HISS predicts that Cu2Rh in P-3m1 has a density of states within about 0.2 eV of the Fermi level of 0.320 states/eV per atom and a mean Fermi velocity of 9.349 10⁵ m/s.
r2SCAN predicts that Rh3In in Pm-3m has a density of states within about 0.2 eV of the Fermi level of 1.029 states/eV per atom, a mean Fermi velocity of 3.251 10⁵ m/s, a Drude plasma energy (mean over directions) of 5.089 eV and a resistivity times mean free path, ρλ (mean over directions) of 8.298 10⁻¹⁶ Ω m².
HSE06 predicts that Nb2Hf2CN3 in Pmm2 has a density of states within about 0.2 eV of the Fermi level of 0.289 states/eV per atom.
SG4 predicts that RhZrHf2 in P4/mmm ([110] axis strained uniaxially by +0.8%) has a density of states within about 0.2 eV of the Fermi level of 0.908 states/eV per atom, a mean Fermi velocity of 3.540 10⁵ m/s, an energy relative to the unstrained cell of 0.525 meV/atom and a uniaxial stress, positive in tension of 1.101 GPa.
HISS predicts that CuPt4Ta3 in Pmmm has a density of states within about 0.2 eV of the Fermi level of 0.395 states/eV per atom, a shear modulus (Hill average) of 104.8 GPa, a Young's modulus (Hill average) of 277.5 GPa, a Poisson's ratio (Hill average) of 0.324, a longitudinal speed of sound in a polycrystal of 4.644 km/s and a transverse speed of sound in a polycrystal of 2.368 km/s.
MS1 gives Al3AgBa in I4mm (lattice parameters set to BaAgGa3 values) a density of states within about 0.2 eV of the Fermi level of 0.454 states/eV per atom.
TM predicts that Ni2AuCa2 in Immm (lattice parameters set to Ca2RhNi2 values) has a density of states within about 0.2 eV of the Fermi level of 0.569 states/eV per atom.
AM05 gives RuNb5 in P4/mmm a density of states within about 0.2 eV of the Fermi level of 0.790 states/eV per atom.
rVV10 predicts that IrSnSe4 in C2/m has a density of states within about 0.2 eV of the Fermi level of 0.679 states/eV per atom, a shear modulus (Hill average) of 15.50 GPa, a Young's modulus (Hill average) of 41.79 GPa and a Poisson's ratio (Hill average) of 0.348.
HSE06 predicts that MoTi3Si2Ge2 in Pmm2 has a density of states within about 0.2 eV of the Fermi level of 0.372 states/eV per atom.
mTASK predicts that Zn6CuMn in P4/mmm ((001) plane strained biaxially by +2%) has a density of states within about 0.2 eV of the Fermi level of 0.218 states/eV per atom and a largest spin moment on one atom of 4.101 μB.
SCAN+rVV10 gives V (vanadium) in P6/mmm a density of states within about 0.2 eV of the Fermi level of 1.141 states/eV per atom and a mean Fermi velocity of 3.578 10⁵ m/s.
rVV10 predicts that SnGeTe3 in R-3 has a density of states within about 0.2 eV of the Fermi level of 0.493 states/eV per atom.
r2SCAN predicts that Pt2TaMgSr in I-4m2 has a density of states within about 0.2 eV of the Fermi level of 0.968 states/eV per atom, a Drude plasma energy (mean over directions) of 2.619 eV, a Drude plasma energy (in the basal plane) of 2.726 eV, a Drude plasma energy (along c) of 2.389 eV, a resistivity times mean free path, ρλ (mean over directions) of 15.40 10⁻¹⁶ Ω m² and a resistivity times mean free path, ρλ (in the basal plane) of 15.17 10⁻¹⁶ Ω m².
HSE06 predicts that NbPd2Al in P4/mmm has a density of states within about 0.2 eV of the Fermi level of 0.485 states/eV per atom, a mean Fermi velocity of 5.627 10⁵ m/s, a shear modulus (Hill average) of 73.02 GPa, a Young's modulus (Hill average) of 194.1 GPa, an elastic constant C11 of 273.3 GPa and an elastic constant C12 of 121.0 GPa.
PBEsol+SOC predicts that Cd5CoLa in P4/mmm (lattice parameters set to LaCoIn5 values) has a density of states within about 0.2 eV of the Fermi level of 1.007 states/eV per atom, a largest spin moment on one atom of 1.080 μB and a largest orbital moment on one atom, in size of 0.109 μB.
AM05 predicts that YZrTe in P4/nmm has a density of states within about 0.2 eV of the Fermi level of 0.541 states/eV per atom.
r2SCAN gives In2Hf2N in R-3m (at 4 GPa) a density of states within about 0.2 eV of the Fermi level of 0.352 states/eV per atom.
AM05 predicts that Al3Rh2Ru in P4/mmm (lattice parameters set to RuCo2Al3 values) has a density of states within about 0.2 eV of the Fermi level of 0.239 states/eV per atom.
BEEF-vdW predicts that Ir4Ga4AlB in C2/m has a density of states within about 0.2 eV of the Fermi level of 0.303 states/eV per atom.
HSE06 gives CaTaIr in P4/nmm a density of states within about 0.2 eV of the Fermi level of 0.558 states/eV per atom.
HSE06 predicts that PbCdSnTe3 in Imm2 has a density of states within about 0.2 eV of the Fermi level of 0.067 states/eV per atom.
HSE06 predicts that NbMo2C in Cmcm has a density of states within about 0.2 eV of the Fermi level of 0.463 states/eV per atom.
r2SCAN predicts that Nb2Mo4RhPt in Pmmm has a density of states within about 0.2 eV of the Fermi level of 1.238 states/eV per atom.
SCAN predicts that Au4AgIn in C2/m (-0.8% uniaxial strain along [001]) has a density of states within about 0.2 eV of the Fermi level of 0.292 states/eV per atom.
MGGAC predicts that Pt2TiSe6 in P-3m1 (at 8 GPa) has a density of states within about 0.2 eV of the Fermi level of 0.207 states/eV per atom.
LDA gives InAu in Pm-3m a density of states within about 0.2 eV of the Fermi level of 0.418 states/eV per atom and a mean Fermi velocity of 11.06 10⁵ m/s.
r²SCAN+SOC predicts that Cu2AuHf3 in P4/mmm has a density of states within about 0.2 eV of the Fermi level of 1.039 states/eV per atom.
r²SCAN+SOC gives GaCuPt2 in I4/mmm a density of states within about 0.2 eV of the Fermi level of 0.249 states/eV per atom and a mean Fermi velocity of 9.457 10⁵ m/s.
optB88-vdW gives GaPd3Mg2 in P-3m1 a density of states within about 0.2 eV of the Fermi level of 0.395 states/eV per atom.
LDA predicts that AlZnNi3La in P2/m has a density of states within about 0.2 eV of the Fermi level of 0.757 states/eV per atom.
PBEsol gives AgTi3 in Pm-3n a density of states within about 0.2 eV of the Fermi level of 1.194 states/eV per atom.